First-principles data

Formula  Space group  Functional  net spin moment [μB/atom]
YZr2Pt2AuSb4  I-42d, tetragonal  r²SCAN  0.00